Computed values

## reaction Mo(CH2CHCH2)Cp(CO)2* → Mo(CH2CHCH)Cp(CO)2* + H* on Mo(110) precovered with 4.6 O per nm², periodic surface cell of 1.75 square nanometres
RPBE//rev-vdW-DF2 results
remark: any barrier to entering the layer is left out
apparent activation barrier, referenced to the gas-phase reactant: -1.20 eV

## hydroxylated monoclinic-phase HfO2 (001), bridging OH density 7.6 per nm², ordered monolayer of the aminosilane C8H21NSi (O-H* + R-SiMe2(NMe2) → O-SiMe2R* + HNMe2, R = butyl), molecular coverage 2.53 nm⁻², 2 per periodic cell
BEEF-vdW on rev-vdW-DF2 geometries results
remark: not checked against measurements
monolayer formation energy per molecule from the uncoated substrate and the vapor (negative values favorable): -0.80 eV

## clean Ru(0001) surface, band of the symmetric C-H stretch of CH3 bonded to Si (one mode per cell) at the reacting site before the step SiMe3* → SiMe2* + Me* (earlier: SiMe3(NMe2) dissociates at its bond to NMe2), slab model with a cell area of 1.0 nm²
r²SCAN+rVV10 results
remark: not checked against measurements
IR band intensity per simulation cell (electric field along the surface normal): 16 km/mol

## amorphous Ga-Zn oxide (Ga:Zn = 1:1), O atom (bonded to 2 Ga and 1 Zn; 3.74 Å from the defect) at an O vacancy holding one H (charge +1; as H on metal; the missing O was bonded to 2 Ga and 1 Zn; nearest metals Ga at 1.8 Å, Zn at 2.0 Å, Ga at 2.8 Å, Ga at 3.5 Å and Ga at 3.6 Å)
HSE06 on r²SCAN geometries results
remark: such values missed their lab check; a learned potential made the glass
nuclear quadrupole coupling constant C_Q of ¹⁷O: 5.80 MHz

## amorphous multicomponent oxide with In, Ga and Zn cations in a mole ratio of 1:3:6, O atom (neighbours Ga at 1.86 Å (which has 5 O), Zn at 1.87 Å (4 O), Zn at 1.91 Å (4 O); 2.98 Å from the defect) at an O vacancy (charge +2; the missing O was bonded to 1 Ga and 3 Zn; nearest metals Zn at 1.7 Å, Ga at 2.3 Å, Ga at 2.6 Å, Zn at 2.8 Å and Zn at 2.8 Å), spectral broadening 1 eV, measured ZnO peak used as the energy calibration standard
LAK with a full core hole on r²SCAN geometries results
remark: such values missed their lab check; a learned potential made the glass; includes a lasting rearrangement of the glass
X-ray absorption onset E_onset at the O K edge (0.25 Mb criterion): 531.74 eV
centre of gravity of the oxygen K-edge X-ray absorption spectrum over 528–548 eV: 538.94 eV
O K-edge XANES peak energy (peak 1 of 2): 534.6 eV
absorption peak position E_peak at the O K edge (peak 2 of 2): 541.2 eV

## symmetric Σ5 [001] tilt grain boundary on the (210) plane of CsCl-type RuAl containing Co in place of Ru, 2.51 solutes per nm² of boundary
LDA + Landauer transport results
remark: the same calculation in r2SCAN missed its lab check on pure metals' clean boundaries; the functionals differ widely on the added resistance; what a magnetic solute adds depends strongly on the functional; may not be converged; its magnetic state is unsure
spin-up RA product: 3.67 fΩ m²
spin-down RA product: 3.65 fΩ m²

## Si0.5Ge0.5(100)-(2×1), with one H on each dimer atom, band of the umbrella of CH3 bonded to N (3 modes per cell) at the reacting site after the step Si-H* + Hf(NEtMe)4 → Si-Hf(NEtMe)3* + HNEtMe, 1.2 nm² cell
DFT (PBEsol) results
remark: not checked against measurements; one random arrangement of the alloy; the product may have lower forms; rough, from few k-points
absolute IR intensity A per cell (E ∥ surface, both directions summed): 52 km/mol

## BN (boron nitride) (F-43m), Mg interstitial (Mg_i), in the q = +2 charge state
PBEsol (partly with r²SCAN force constants) + T-matrix results
remark: not checked against measurements; the defect's scattering is probably a little low; a charged defect's resonance can depend on the cell's size; from a small supercell, whose images affect the defect strongly
lowest-lying phonon scattering resonance frequency, phase-shift derived, sharp or broad: 9.1 THz

## GaP (gallium phosphide) (F-43m), indium on the gallium sublattice at the P-core 90° Shockley partial dislocation, Burgers vector 1/6⟨112⟩, line along ⟨110⟩, glide plane (111), core structure: glide set, with the double-period reconstruction, one defect per 15.4 Å of line
r2SCAN meta-GGA results
remark: this method missed its lab check in Si; the core shifts or is rebuilt, so it depends on the defects' spacing; includes the potential of a charged line, which depends on the cell
defect–dislocation interaction energy at E_F = E_g/2 above the VBM, attraction counted as positive, charge -2 at the core and 0 in bulk: 0.72 eV

## the reaction N2H4* → 2 NH2* on Pt(111)
optB88-vdW//rev-vdW-DF2 results
remark: not checked against measurements
reaction energy with each species adsorbed separately: -0.64 eV

## 4H-SiC (P63mc), Ga on Si's site next to vanadium (V, which isn't a vacancy) on Si's site, 4H polytype, charge 0, on the Si site with 4 C at 1.89 to 1.90 Å and the Si site with 4 C at 1.88 to 1.89 Å, atom: C with 1 V at 1.87 Å, 2 Si at 1.87 Å and 1 Ga at 2.05 Å, 1.9 Å from the defect
r²SCAN ΔSCF results
remark: such values missed their lab check
C 1s BE shift referenced to the same crystallographic site in the pristine host: -0.25 eV
C 1s core-level shift with respect to the site-averaged pristine bulk value: -0.23 eV
initial-state component of the carbon 1s XPS chemical shift, referenced to the same crystallographic site in the defect-free host: 0.12 eV
core-hole screening component of the carbon 1s XPS chemical shift vs. the same crystallographic site in the defect-free crystal: -0.37 eV

## Ga dangling bond (backed by two As and one O) with Si in place of the Ga near the interface of Al2O3 on Ga-terminated GaAs(001), depth 0.5 Å in GaAs from interface 2, between its lower cation-terminated (001) face and Al2O3
HISS results
remark: one site in one model; one charge is only metastable; includes a wider rearrangement of the stack; the same calculation in HSE06 missed its lab check
0/-1 trap level above the GaAs valence band edge: 2.65 eV
-1/-2 trap level above the GaAs valence band edge: 1.63 eV